First-principles data

gaseous CH3C(CH2)NH2, 10 Pa in 100 Pa of N2 by unimolecular rate theory on ωB97M-V//PBE0-D3(BJ) (remark: this method missed its lab check on main-group rates; faster routes may be missing) → log k upper limit (base 10, k in s⁻¹) for total one-step unimolecular decomposition at 100 °C -35.7, log k upper limit (base 10, k in s⁻¹) for total one-step unimolecular decomposition at 200 °C -24.6, log k upper limit (base 10, k in s⁻¹) for total one-step unimolecular decomposition at 300 °C -17.4, log k upper limit (base 10, k in s⁻¹) for total one-step unimolecular decomposition at 400 °C -12.3, lower bound on the temperature at which the total one-step unimolecular decomposition rate reaches 0.01 s⁻¹ 760 °C
the Σ17 (530)[001] symmetric tilt grain boundary in bcc Ta by PBEsol (remark: not checked against measurements) → work of separation into two free surfaces 4.13 J/m^2
splitting of BH$_2$OC(CH$_3$)(CHC(CH$_3$)(O))* on Ni(111) into co-product adsorbates acetylacetonate (acac*) and BH$_2$*, acac: acetylacetonate by harmonic transition-state theory on optB88-vdW//rev-vdW-DF2 (remark: the same calculation in rev-vdW-DF2 missed its lab check on barriers) → log10 of the forward rate constant in s⁻¹ at 200 °C 5.2, log10 of the forward rate constant in s⁻¹ at 300 °C 6.6, log10 of the forward rate constant in s⁻¹ at 400 °C 7.7, 300 °C reverse rate constant per site at unit coverages, log10(k/s⁻¹) 8.6, log10 of the reaction probability per gas-surface collision at 300 °C -0.5
clean amorphous HfO$_2$ surface, etch step HF(g) → F (on 1 Hf) + H (on 1 O) (HF splitting its H-F bond, starting over Hf and O), 1.19 nm² cell by r2SCAN+rVV10 (remark: not checked against measurements; no saddle was found; one patch of a glass that a learned potential made; the barrier from the intact adsorbed state is unknown) → reaction barrier with respect to the path's starting point 0.00 eV
HfZrO4 [P21], Sb on Zr's site, an ordered alloy by r2SCAN with HSE06 band edges (remark: this method missed its lab check on levels) → ZPL energy for hole capture by the -1 charge state 2.91 eV, Franck-Condon shift d$_{FC}$ for capture of a hole by a center of charge -1 0.98 eV, average phonon energy for hole capture in charge state -1 63 meV, lower bound on the Huang–Rhys factor S for hole capture in charge state -1 15.6, classical barrier height E$_b$ for nonradiative h⁺ capture at q = -1 0.95 eV, emission FWHM at 300 K for hole capture in charge state -1 0.64 eV
amorphous HfO2 on monolayer MoS2, Hf atom (bonded to 7 O at 2.09 to 2.32 Å; 5.5 Å into the amorphous HfO2 from the interface) in a stack by HSE06 ΔSCF on HSE06+D3(BJ) geometries (remark: atoms' shifts narrowly missed their lab check; one small model of the interface; the frozen core made Hf's shifts 21% too large in test molecules) → Hf 4f binding energy shift relative to the average inside the amorphous HfO$_2$ 0.32 eV
Co(CH$_3$C(O)CHC(CH$_2$)O)(ads) on CoSi$_2$(111) with outermost Si layer by optB88-vdW//rev-vdW-DF2 (remark: the same calculation in rev-vdW-DF2 missed its lab check) → ΔE$_{form}$ (ref. Co(s), CH$_4$(g), H$_2$O(g), H$_2$(g)) 4.21 eV
molybdenum [Im$\bar{3}$m], V solute substituting for Mo at the 71° mixed dislocation with Burgers vector 1/2⟨111⟩, Burgers vector 1/2⟨111⟩, line along ⟨111⟩, glide plane (110), one defect per 8.1 Å of line by PBEsol → V nearest-neighbour distance at the dislocation core 2.39 angstrom, Löwdin atomic charge of V at the dislocation core 0.27 e, lowest-energy site to core center distance 1.3 angstrom, ΔV/V (Voronoi) of its most favorable site in the clean core -3.4 %
amorphous multicomponent oxide with In, Ga and Zn cations in a mole ratio of 2:1:2, O atom (neighbours Zn at 1.96 Å (which has 4 O), In at 2.15 Å (5 O), In at 2.16 Å (6 O), In at 2.25 Å (6 O)), defect-free, quenched sample 4, 1 eV broadening, energy scale calibrated to ZnO's measured peak by r2SCAN with a full core hole (remark: not checked against measurements; a learned potential made the glass) → O K-edge absorption cross section at the 1st of 2 peaks 0.87 Mb, oxygen K-edge photoabsorption cross section at peak 2 of 2 0.86 Mb
Ge–O hydrolysis (cluster: Ge(OH)$_3$-OGe(OH)$_3$, model for: GeO$_2$, reagent and solvent: water), 3 further explicit waters, in pure water, associative path by PBE0-D3(BJ)/SMD//B3LYP-D4 (remark: this method missed its lab check) → Δ‡G at 25 °C (greatest increase from the reactants or any preceding local minimum) 49.1 kJ/mol, decadic logarithm of the Eyring–Polanyi rate per bond in s⁻¹ at 25 °C in neat water 4.2
isolated system of one neutral selenium atom and one neutral barium atom, lowest electronic state found, spin-unrestricted by scalar-relativistic CCSD(T) (remark: unlike r2SCAN's) → difference between the numbers of majority- and minority-spin electrons at 1.4 Å 0.00
rutile germanium dioxide [P4$_2$/mnm], substitutional Ru impurity at the Ge site (Ru$_{\mathrm{Ge}}$), in its lowest form at each charge by HSE06 (remark: not checked against measurements) → transition level ε(0/-) measured from the VBM 2.92 eV, pressure derivative of the (0/-1) level position above the valence-band maximum 12 meV/GPa, linear pressure coefficient of E$_{CBM}$ − ε(0/-1) 40 meV/GPa
surface-bound atomic boron on copper (111), 2.0 B atoms/nm², most stable site by BEEF-vdW on rescaled rev-vdW-DF2 geometries (remark: the same calculation in rev-vdW-DF2 missed its lab check on pure metals) → binding energy of B to the surface with respect to gaseous BH$_3$ minus 3/2 H$_2$ (negative when exothermic) 1.28 eV
dissociation of adsorbed CH$_3$CHCHCH$_2$ into adsorbed CH$_2$CHCHCH$_2$ and H on Ru(10$\bar{1}$5) by rev-vdW-DF2 (remark: this method missed its lab check) → energy barrier for the surface reaction from the adsorbed initial state 0.06 eV
interstitial H in amorphous In-Ga-Zn-O with an In:Ga:Zn atomic ratio of 1:4:1, charge -1, as a hydroxyl whose O is bonded to Ga at 1.86 Å, In at 2.11 Å, with the next O 1.7 Å from H by r²SCAN (remark: a learned potential made the glass; this method's wavenumbers just missed their lab check) → O-H stretching vibration wavenumber without anharmonic correction 3167 cm^-1, d_O-H 0.994 angstrom, q$_{Bader}$(H) 0.63 e
pre-reaction complex of the gas-phase oxidative addition MoCl$_4$ + Si$_2$H$_6$ → Mo(SiH$_3$)$_2$Cl$_4$, triplet by ωB97M-V//ωB97X-D3(BJ) (remark: not checked against measurements) → ΔH_298 with respect to the isolated reactants -14.1 kJ/mol
La$_2$Zn$_3$Ge$_6$ [Cmcm], r2SCAN structure, axes c < a < b by r2SCAN + spin-orbit coupling + Boltzmann transport with a constant mean free path (remark: not checked against measurements) → transverse Lorentz-force magnetoresistance Δρ/ρ (mean over three axes, B × MFP = 100 T nm) 6.7 %, transverse Lorentz-force magnetoresistance Δρ/ρ (mean over three axes, B × MFP = 1000 T nm) 130 %, orbital contribution to the longitudinal magnetoresistance at Bλ = 100 T nm, averaged over x, y and z 2.3 %, orbital contribution to the longitudinal magnetoresistance at Bλ = 1000 T nm, averaged over x, y and z 23 %
gas-phase dissociative ionization e⁻ + tBuCOOH → tBu + HOCO⁺ + 2 e⁻, parent molecule: pivalic acid by CCSD(T)//ωB97X-D3(BJ) → reaction threshold energy from thermochemistry at 0 K 11.91 eV
amorphous Al2O3 with 7.2 OH per nm², reaction SnCl4 → SnCl3* + Cl*, 1.11 nm² cell by ωB97M-V//r2SCAN+rVV10 (remark: r2SCAN+rVV10 missed its lab check on barriers; one patch of a glass that a learned potential made; other bonds change too; the slab has a lower form) → barrier height measured from the adsorbed state 0.60 eV, apparent barrier (transition state vs. separated reactants) -1.04 eV
dissociation of adsorbed Ni(CH$_2$CHCH$_2$) into adsorbed Ni and adsorbed CH$_2$CHCH$_2$ on the mixed Al/Ni-terminated NiAl(110) surface by harmonic transition-state theory on r2SCAN+rVV10//rev-vdW-DF2 (remark: the same calculation in rev-vdW-DF2 missed its lab check on barriers) → log10 of the forward rate constant in s⁻¹ at 200 °C -2.2, log10 of the forward rate constant in s⁻¹ at 300 °C 0.2, log10 of the forward rate constant in s⁻¹ at 400 °C 1.9, 300 °C reverse rate constant per site at unit coverages, log10(k/s⁻¹) 9.4
reaction CO* → C* + O* on Si-terminated C49-TiSi2(021) (axes a < c < b) by harmonic transition-state theory on r2SCAN+rVV10//rev-vdW-DF2 (remark: the same calculation in rev-vdW-DF2 missed its lab check on barriers) → log10 of the forward rate constant in s⁻¹ at 200 °C 3.4, log10 of the forward rate constant in s⁻¹ at 300 °C 4.9, log10 of the forward rate constant in s⁻¹ at 400 °C 5.9, 300 °C reverse rate constant per site at unit coverages, log10(k/s⁻¹) -10.4, log10 of the reaction probability per gas-surface collision at 300 °C -1.4
dissociation of adsorbed CH$_3$CH$_2$CHCH$_2$ into adsorbed CH$_3$CH$_2$CHCH and an adsorbed H atom on Si-terminated PtSi(011) (axes b < a < c) by optB88-vdW//rev-vdW-DF2 (remark: not checked against measurements) → reaction energy relative to isolated adsorbed species, without coadsorbate interactions 0.25 eV
non-crystalline SiO$_2$ with 4.1 surface OH groups per square nanometer, Mo(CO)6 adsorbed on a full inhibitor layer of butylphosphonic acid (bound by BuPO3H2 + OH* → PC4H10O3* + H2O; 3.4 per nm²), 1.45 nm² cell, gas at 10 Pa by transition-state theory on HSE06-D3(BJ)//r2SCAN+rVV10 (remark: not checked against measurements; one patch of a glass that a learned potential made; the slab has a lower form; with estimated vibrations) → log10 of the fractional coverage of physisorbed or chemisorbed intact molecules in equilibrium with the gas at 250 °C, not counting reactions -6.5
diamond cubic silicon [Fd$\bar{3}$m], C–N defect pair (C$_{\mathrm{i}}$–N$_{\mathrm{i}}$), charge -1, Cs symmetry, local vibrational mode: the highest of 6, mainly a stretch of Si-C by PBEsol at r2SCAN's lattice → harmonic frequency calculated in the 64-atom host supercell with one k-point 1125 cm^-1
Y-doped polar orthorhombic (Pca2_1) ZrO$_2$ with Y on 6.25% of cation sites, compensating vacancies on 1.56% and uncompensated vacancies on 3.12% of the O sites, stress-free, one quasi-random Zr30Y2O61 cell by HSE06 on r2SCAN+rVV10 geometries (remark: not checked against measurements) → calculated band gap E$_g$ (counting any defect levels) 1.79 eV
gas-phase reaction HfCl3(O2CH) → HfHCl3 + CO2 by ωB97M-V//PBE0-D3(BJ) (remark: not checked against measurements) → Δ‡H at 298 K (one step) 177.1 kJ/mol, single-step Gibbs free energy barrier at 298 K and 1 bar 178 kJ/mol, single-step Gibbs free energy barrier at 500 K and 1 bar 178 kJ/mol, single-step Gibbs free energy barrier at 700 K and 1 bar 179 kJ/mol
octafluorocyclobutane adsorbed on TiN(111), with a full layer of NH in the places of the next N, coverage 1.08 per nm², intact by r2SCAN+rVV10 (remark: an idealized termination) → deformation energy of the substrate 0.00 eV, E(adsorbate in adsorbed geometry) − E(relaxed free adsorbate) 0.00 eV, interaction energy of the deformed adsorbate and surface -0.36 eV, non-local dispersion part of the adsorption energy -0.30 eV
V_O–Cl complex near the a-SiO$_2$/a-InGaZnO$_4$ interface, model 2, 3.2 Å into the amorphous InGaZnO4 from interface 1 by HSE06 (remark: one site in one model; a nearby site is lower; a lower state of another sort isn't counted; a lower structure may be missing; not checked against measurements) → E$_{bind}$ of Cl (isolated-atom reference, positive = stable against loss of the atom), E$_F$ at the amorphous InGaZnO$_4$ VBM 1.34 eV, binding energy of Cl relative to a free Cl atom (positive if bound), Fermi level at midgap of amorphous InGaZnO$_4$ 2.65 eV
Al3Sc [Pm-3m], randomly placed Sc atoms on Al sites, 12.0 per 100 lattice sites, or 16% of the Al sites by r2SCAN on PBEsol geometries → g(E$_F$), electronic density of states per atom at the Fermi level 0.57 states/(eV atom)
amorphous In-Zn oxide (In:Zn = 5:1), O atom (neighbours In at 2.12 Å (which has 6 O), In at 2.15 Å (5 O), In at 2.16 Å (6 O), In at 2.22 Å (6 O)), defect-free, quenched sample 1 by r2SCAN ΔSCF (remark: not checked against measurements; a learned potential made the glass) → XPS chemical shift ΔE$_b$ of the O 1s level relative to its mean in the defect-free film 0.25 eV
beta-gallium oxide, substitutional Sb impurity at the Ga site (Sb$_{\mathrm{Ga}}$), octahedral Ga site, neutral, 1e20 defects/cm³ by r2SCAN + T-matrix and Boltzmann transport (remark: this method missed its lab check) → mean defect-induced phonon scattering rate at 1.5 THz 190 ns⁻¹, mean defect-induced phonon scattering rate at 2 THz 32 ns⁻¹, mean defect-induced phonon scattering rate at 3 THz 83 ns⁻¹, mean defect-induced phonon scattering rate at 4 THz 87 ns⁻¹, mean defect-induced phonon scattering rate at 6 THz 71 ns⁻¹
one-electron reduction of [Ir(OH)$_3$(H$_2$O)$_3$]⁺ to [Ir(OH)$_3$(H$_2$O)$_3$] in aqueous solution by PBE0-D3(BJ)/SMD//B3LYP-D4 with no outer waters and a literature proton hydration energy (remark: the same calculation in ωB97M-V/SMD missed its lab check; the method's mean absolute error on like measurements is 0.38 V) → standard reduction potential vs. SHE 0.41 V